First-principles data

LuNiGe3 in No. 65 was studied in r²SCAN, where its majority-minus-minority spin polarisation of the current equals 0.0 %, its smallest principal plasma frequency equals 2.60 eV, its plasma frequency maximized over polarization directions equals 5.02 eV, its resistivity–mean free path product equals 20.7 10⁻¹⁶ Ω m², its ρλ along the best axis equals 15.3 10⁻¹⁶ Ω m² and its ρ_0λ along the worst transport axis equals 52.4 10⁻¹⁶ Ω m². Within r2SCAN+rVV10, lithium aluminum tetrafluoride (LiAlF4) in No. 65 is found to have a lowest optic-mode frequency ω_opt,min of 81 cm^-1, a highest Γ-point phonon frequency including LO–TO splitting of 841 cm^-1 and a total width of the hyperbolic bands of 540 cm^-1. Within r2SCAN, from the optical spectrum, Li2RhIn in No. 216 is found to have a Drude plasma energy ħω_p of 6.22 eV. Within r²SCAN, Li2PbF4 in No. 97 is found to have a computed energy gap of 4.72 eV. Rb2TlIBr2 in No. 164 was studied in r²SCAN, where its r2SCAN electronic dielectric constant equals 3.67. Within evGW0, Hg2SiTe4 in No. 82 is found to have a computed energy gap of 1.45 eV. Within r²SCAN, Pr4Sc5Rh7O24 in No. 14 is found to have an electronic part of the relative permittivity (ε_el) of 7.89, a lowest optic-mode frequency ω_opt,min of 27 cm^-1, a highest Γ-point phonon frequency including LO–TO splitting of 749 cm^-1, a largest principal Born effective charge of Sc of 6.02 e and a largest principal refractive index of 2.93. PtPo2 in P-3m1 was studied in GGA-PBEsol, where its ω_ln equals 8.8 meV, its intrinsic London penetration depth equals 44 nm, its coherence length ξ of the defect-free superconductor equals 6617 nm and its λ⟨ω²⟩ equals 42 meV². Within r²SCAN, NaInS2 in No. 33 is found to have a net magnetic moment μ of 0.00 μ_B/atom. Within r2SCAN+rVV10, Cd2P2Se6 in R-3 is found to have a crystal density of 5.09 g cm⁻³, a signed distance to the hull of all other phases (positive above) of -88 meV per atom and a cohesive energy of the solid of 3.01 eV atom⁻¹. Measurements on it find a density of 5.03 g/cm³ (rhombohedral, experimental density). CsTaS3 in No. 186 was studied in r2SCAN+rVV10, where its computed Kane parameter E_p for the transition across the lowest direct bandgap equals 0.00 eV. Ni2MnO4 in No. 65 was studied in r²SCAN, where its largest local moment equals 2.55 Bohr magnetons, its saturation magnetization equals 0.50 T and its energy of the lowest non-ferromagnetic order relative to the ferromagnetic state equals -114 meV per magnetic atom. Within r²SCAN, MnNiAsP in No. 156 is found to have a crystal density of 6.47 g cm⁻³, a signed distance to the hull of all other phases (positive above) of 78 meV per atom, a cohesive energy of the solid of 3.94 eV atom⁻¹ and a density of states at the Fermi level of 0.43 per eV per atom. Within G0W0 from r2SCAN, Zn2SbBF4 in No. 19 is found to have an offset of the lowest direct bandgap above the fundamental bandgap in one-shot GW before excitonic corrections of 0.14 eV. Within r2SCAN, harmonic, LaIrGe in I41md (element: Ge) is found to have a r2SCAN wavenumber of the lowest Γ-point optical phonon (negative when imaginary) of 32 cm^-1, a frequency of the top phonon branch at Γ at the r2SCAN level, ignoring LO-TO splitting of 245 cm^-1, a minimum r2SCAN phonon frequency at cell-doubling zone-boundary points (negative if imaginary) of 21 cm^-1, a wavenumber of the largest imaginary mode at the r²SCAN level (written as negative, 0 if absent) of 0 cm^-1, a maximum phonon energy ħω_max (r²SCAN) of 246 cm^-1 and a phonon DOS centroid (r2SCAN) of 122 cm^-1. Within r²SCAN, CaAu2O4 in I41/a is found to have a formation enthalpy of -1.24 eV atom⁻¹. CsPb2S2F in No. 44 was studied in r²SCAN, where its crystal density equals 6.26 g cm⁻³ and its cohesive energy of the solid equals 3.54 eV atom⁻¹. Li7Ge2 in No. 164 was studied in GGA-PBEsol, where its crystal density equals 2.42 g cm⁻³ and its density of states at the Fermi level equals 0.23 per eV per atom. When Li7Ge2 (Cmmm) is measured, the density is 2.25 g/cm³. Within GGA-PBE, LiAuS2 in No. 8 is found to have a net magnetic moment μ of 0.00 μ_B/atom. (NF4)(BrF4) in No. 82 was studied in HSE, where its computed energy gap equals 4.57 eV. Within r²SCAN, rhodium orthovanadate (RhVO4) in No. 9 is found to have a net magnetic moment μ of 0.00 μ_B/atom. SrAl3Si in No. 123 was studied in r²SCAN, where its formation enthalpy equals -0.25 eV atom⁻¹. Within r2SCAN+rVV10, α-platinic oxide in No. 164 is found to have a crystal density of 11.10 g cm⁻³, a signed distance to the hull of all other phases (positive above) of 69 meV per atom and a cohesive energy of the solid of 4.54 eV atom⁻¹. In the lab, it shows a density of 10.2 g/cm³. CaBiO2Br in P21/m was studied in r2SCAN+rVV10, where its volume per atom equals 20.6 A^3/atom.